## amorphous InGaO_x (In/Ga = 1/1), O atom (neighbours Ga at 1.85 Å (which has 4 O), Ga at 1.89 Å (4 O), In at 2.15 Å (3 O); 3.87 Å from the defect) at an O vacancy holding one H (charge 0; as H on metal; the missing O was bonded to 3 In and 1 Ga; nearest metals Ga at 2.1 Å, In at 2.5 Å, In at 2.7 Å, In at 3.2 Å and In at 3.2 Å)
HSE06 on r2SCAN geometries results
remark: a learned potential made the glass; this form is never the stable one in HSE06
s-like net spin within the atom's PAW radius: 0.006 electrons
np↑ − np↓ within the atomic PAW sphere: 0.049 electrons

## amorphous InZnO_x (In/Zn = 1/3), In atom (neighbours O at 2.15, 2.17, 2.17, 2.18, 2.26 and 2.37 Å; nearest metal Zn at 2.96 Å; 7.48 Å from the defect) at an O vacancy holding one H (charge 0; as H on metal; the missing O was bonded to 2 In and 2 Zn; nearest metals In at 2.0 Å, Zn at 2.1 Å, Zn at 2.3 Å, In at 2.6 Å and Zn at 2.7 Å)
LAK on r2SCAN geometries results
remark: a learned potential made the glass; it may ionize in a larger cell; this form is never the stable one in HSE06
s-like net spin within the atom's PAW radius: 0.002 electrons
np↑ − np↓ within the atomic PAW sphere: 0.000 electrons
nd↑ − nd↓ in the atom's PAW sphere: 0.000 electrons

## amorphous GaZnO_x (Ga/Zn = 1/2), H atom (neighbours Zn at 1.67 Å (which has 3 O), Zn at 1.68 Å (3 O); nearest O at 2.59 and 2.68 Å) at an O vacancy with one H 2.1 Å away (charge 0; as H on metal; the missing O was bonded to 1 Ga and 3 Zn; the metals nearest to the vacant site are Ga at 1.7 Å, Zn at 2.1 Å, Zn at 2.4 Å, Zn at 2.4 Å and Zn at 3.3 Å)
r²SCAN results
remark: a learned potential made the glass; it may ionize in a larger cell; this form is never the stable one in HSE06
s-like net spin within the atom's PAW radius: 0.005 electrons

## amorphous In-Ga oxide (In:Ga = 1:5), H atom (neighbours Ga at 1.61 Å (which has 4 O); nearest O at 2.71 and 2.81 Å) at an O vacancy holding one H (charge 0; as H on metal; the missing O was bonded to 1 In and 2 Ga; nearest metals Ga at 1.9 Å, In at 2.2 Å, Ga at 2.3 Å, Ga at 3.1 Å and Ga at 3.5 Å)
r²SCAN results
remark: a learned potential made the glass; this form is never the stable one in HSE06
s-like net spin within the atom's PAW radius: 0.001 electrons

## In-Ga-Zn oxide (amorphous, 3:2:1 metal atomic ratio), In atom (neighbours O at 2.10, 2.13, 2.17, 2.21, 2.24 and 2.53 Å; nearest metal Ga at 3.02 Å; 5.0 Å from the defect) at an O vacancy with one H 3.4 Å away (charge 0; as H on metal; the missing O was bonded to 2 In and 2 Ga; the metals nearest to the vacant site are Ga at 1.9 Å, In at 2.0 Å, Zn at 2.2 Å, Ga at 2.9 Å and Zn at 3.7 Å)
HSE06 on r2SCAN geometries results
remark: a learned potential made the glass; this form is never the stable one in HSE06
s-like net spin within the atom's PAW radius: 0.003 electrons
np↑ − np↓ within the atomic PAW sphere: 0.001 electrons
nd↑ − nd↓ in the atom's PAW sphere: 0.000 electrons

## amorphous InZnO_x (In/Zn = 5/1), H atom (neighbours In at 1.82 Å (which has 6 O), In at 2.24 Å (4 O), In at 2.26 Å (5 O); nearest O at 2.27 and 2.41 Å) at an O vacancy with one H 2.3 Å away (charge 0; as H on metal; the missing O was bonded to 3 In; the metals nearest to the vacant site are In at 1.9 Å, In at 2.1 Å, In at 2.2 Å, In at 2.9 Å and In at 3.3 Å)
HSE06 on r2SCAN geometries results
remark: a learned potential made the glass; it may ionize in a larger cell; this form is never the stable one in HSE06
s-like net spin within the atom's PAW radius: 0.019 electrons

## In-Ga-Zn oxide (amorphous, 2:1:1 metal atomic ratio), In atom (neighbours O at 2.11, 2.12, 2.14, 2.16 and 2.36 Å; nearest metal Ga at 2.98 Å; 2.35 Å from the defect) at an O vacancy with one H 2.3 Å away (charge 0; as H on metal; the missing O was bonded to 4 In; the metals nearest to the vacant site are In at 1.9 Å, In at 2.3 Å, In at 2.6 Å, In at 2.8 Å and In at 3.5 Å)
HSE06 on r2SCAN geometries results
remark: a learned potential made the glass; this form is never the stable one in HSE06
s-like net spin within the atom's PAW radius: 0.008 electrons
np↑ − np↓ within the atomic PAW sphere: 0.009 electrons
nd↑ − nd↓ in the atom's PAW sphere: 0.004 electrons

## In-Ga-Zn oxide (amorphous, 1:3:6 metal atomic ratio), In atom (neighbours O at 2.05, 2.09, 2.10, 2.18 and 2.24 Å; nearest metal Zn at 2.98 Å; 3.6 Å from the defect) at an O vacancy holding one H (charge 0; as H on metal; the missing O was bonded to 3 In and 1 Zn; nearest metals Zn at 2.3 Å, In at 2.3 Å, In at 2.3 Å, In at 2.6 Å and In at 3.0 Å)
r²SCAN results
remark: a learned potential made the glass; it may ionize in a larger cell; this form is never the stable one in HSE06
s-like net spin within the atom's PAW radius: 0.004 electrons
np↑ − np↓ within the atomic PAW sphere: 0.000 electrons
nd↑ − nd↓ in the atom's PAW sphere: 0.000 electrons

## amorphous Ga-Zn oxide (Ga:Zn = 5:1), O atom (neighbours Ga at 1.86 Å (which has 5 O), Ga at 1.86 Å (3 O), Zn at 1.99 Å (5 O); 3.25 Å from the defect) at an O vacancy (charge +1; the missing O was bonded to 3 Ga; nearest metals Ga at 1.9 Å, Ga at 2.1 Å, Ga at 2.9 Å, Ga at 3.0 Å and Zn at 3.5 Å)
HSE06 on r2SCAN geometries results
remark: a learned potential made the glass; this form is never the stable one in HSE06
s-like net spin within the atom's PAW radius: 0.004 electrons
np↑ − np↓ within the atomic PAW sphere: 0.039 electrons

## amorphous In-Ga-Zn oxide (In:Ga:Zn = 3:1:1), H atom (neighbours Zn at 1.74 Å (which has 3 O), In at 1.93 Å (5 O); nearest O at 2.46 and 2.49 Å) at an O vacancy holding one H (charge 0; as H on metal; the missing O was bonded to 2 In and 1 Zn; nearest metals In at 1.9 Å, Zn at 2.0 Å, In at 2.5 Å, Ga at 3.3 Å and In at 3.5 Å)
HSE06 on r2SCAN geometries results
remark: a learned potential made the glass; it may ionize in a larger cell; this form is never the stable one in HSE06
s-like net spin within the atom's PAW radius: 0.016 electrons

## reduced-density amorphous InGaZnO4 (ρ = 5.24 g cm⁻³), Zn atom (neighbours O at 1.91, 1.95 and 2.13 Å; H at 1.68 Å; nearest metal Zn at 2.85 Å; 1.68 Å from the defect) at an O vacancy holding one H (charge 0; as H on metal; the missing O was bonded to 1 In and 2 Zn; nearest metals Zn at 1.6 Å, Zn at 2.0 Å, In at 2.1 Å, Zn at 3.8 Å and In at 4.0 Å)
LAK on r2SCAN geometries results
remark: a learned potential made the glass; it may ionize in a larger cell; this form is never the stable one in HSE06
s-like net spin within the atom's PAW radius: 0.020 electrons
np↑ − np↓ within the atomic PAW sphere: 0.020 electrons
nd↑ − nd↓ in the atom's PAW sphere: 0.004 electrons

## amorphous InGaO_x (In/Ga = 3/1), In atom (neighbours O at 2.06, 2.09, 2.18, 2.24 and 2.28 Å; nearest metal Ga at 3.03 Å; 2.2 Å from the defect) at an O vacancy with one H 3.9 Å away (charge 0; as H on metal; the missing O was bonded to 1 In and 2 Ga; the metals nearest to the vacant site are Ga at 1.4 Å, In at 2.2 Å, In at 2.5 Å, In at 2.6 Å and In at 3.6 Å)
r²SCAN results
remark: a learned potential made the glass; this form is never the stable one in HSE06
s-like net spin within the atom's PAW radius: 0.015 electrons
np↑ − np↓ within the atomic PAW sphere: 0.018 electrons
nd↑ − nd↓ in the atom's PAW sphere: 0.008 electrons

## In-Ga-Zn oxide (amorphous, 1:1:2 metal atomic ratio), In atom (neighbours O at 2.04, 2.06, 2.06 and 2.11 Å; nearest metal Zn at 2.91 Å; 5.27 Å from the defect) at an O vacancy with one H 4.3 Å away (charge 0; as H on metal; the missing O was bonded to 2 In and 2 Zn; the metals nearest to the vacant site are Zn at 1.9 Å, In at 2.1 Å, Zn at 2.2 Å, Zn at 2.6 Å and Zn at 3.2 Å)
LAK on r2SCAN geometries results
remark: a learned potential made the glass; it may ionize in a larger cell; this form is never the stable one in HSE06
s-like net spin within the atom's PAW radius: 0.002 electrons
np↑ − np↓ within the atomic PAW sphere: 0.000 electrons
nd↑ − nd↓ in the atom's PAW sphere: 0.000 electrons

## amorphous InZnO_x (In/Zn = 2/1), Zn atom (neighbours O at 1.92, 1.96 and 2.01 Å; nearest metal In at 2.73 Å; 1.93 Å from the defect) at an O vacancy with one H 2.6 Å away (charge 0; as H on metal; the missing O was bonded to 3 In and 1 Zn; the metals nearest to the vacant site are In at 1.8 Å, Zn at 1.9 Å, In at 2.2 Å, In at 2.7 Å and In at 3.4 Å)
r²SCAN results
remark: a learned potential made the glass; the structure isn't a minimum in HSE06; it may ionize in a larger cell; this form is never the stable one in HSE06
s-like net spin within the atom's PAW radius: 0.030 electrons
np↑ − np↓ within the atomic PAW sphere: 0.042 electrons
nd↑ − nd↓ in the atom's PAW sphere: 0.019 electrons

## In-Ga-Zn oxide (amorphous, 1:1:4 metal atomic ratio), Zn atom (neighbours O at 1.88, 1.89 and 1.91 Å; nearest metal Zn at 2.87 Å; 2.3 Å from the defect) at an O vacancy holding one H (charge 0; as H on metal; the missing O was bonded to 1 Ga and 2 Zn; nearest metals Ga at 1.9 Å, Zn at 2.0 Å, Zn at 2.3 Å, In at 2.8 Å and Zn at 3.5 Å)
LAK on r2SCAN geometries results
remark: a learned potential made the glass; it may ionize in a larger cell; this form is never the stable one in HSE06
s-like net spin within the atom's PAW radius: 0.002 electrons
np↑ − np↓ within the atomic PAW sphere: 0.003 electrons
nd↑ − nd↓ in the atom's PAW sphere: 0.004 electrons

## In-Ga-Zn oxide (amorphous, 5:1:6 metal atomic ratio), In atom (neighbours O at 2.04, 2.05, 2.06 and 2.07 Å; nearest metal Zn at 3.10 Å; 4.34 Å from the defect) at an O vacancy with one H 2.7 Å away (charge 0; as H on metal; the missing O was bonded to 1 In and 3 Zn; the metals nearest to the vacant site are Zn at 1.9 Å, Zn at 2.0 Å, In at 2.2 Å, Zn at 2.2 Å and Zn at 3.1 Å)
LAK on r2SCAN geometries results
remark: a learned potential made the glass; it may ionize in a larger cell; this form is never the stable one in HSE06
s-like net spin within the atom's PAW radius: 0.008 electrons
np↑ − np↓ within the atomic PAW sphere: 0.003 electrons
nd↑ − nd↓ in the atom's PAW sphere: 0.000 electrons